{"formula": "amorphous InGaZnO₄ (a-InGaZnO₄)", "case": "In atom (neighbours O at 2.05, 2.12, 2.14, 2.28 and 2.36 Å; H at 1.99 Å; nearest metal Zn at 2.94 Å; 1.99 Å from the defect) at an O vacancy holding one H (charge 0; as H on metal; the missing O was bonded to 3 In and 1 Zn; nearest metals Zn at 1.8 Å, In at 2.2 Å, In at 2.4 Å, In at 2.4 Å and Ga at 3.7 Å)", "xc": "r2SCAN meta-GGA", "remark": "not checked against measurements; a learned potential made the glass; it may ionize in a larger cell; this method's Ga and In couplings were 30 to 70% too small in two measured radicals; the isotropic part lacks core polarization; this form is never the stable one in HSE06", "isotropic ¹¹⁵In hyperfine coupling [MHz]": 579, "principal ¹¹⁵In hyperfine value (smallest in size) [MHz]": 558, "principal ¹¹⁵In hyperfine value (middle in size) [MHz]": 558, "principal ¹¹⁵In hyperfine value (largest in size) [MHz]": 620}